Computed values

* Σ3 (111)[1-10] symmetric tilt grain boundary in rock-salt HfN: r2SCAN (remark: not checked against measurements) work of separation 5.15 J/m²
* (10-13) twin boundary of WC-structured MoP: PBEsol (remark: not checked against measurements) work of separation 3.91 J/m²
* the CsCl-type RuAl(110) / 7.9 S atoms per nm² / CsCl-type RuAl(110) junction, listed from the bottom up, close-packed rows parallel: r2SCAN (remark: this method missed its lab check; an idealized interface; the parted faces rebuild; it has moments that may be an artifact) work of separation (at the weakest cut) 1.78 J/m²
* Σ73 (830)[001] symmetric tilt grain boundary in fcc Cu: PBEsol (remark: not checked against measurements) work of separation 2.92 J/m²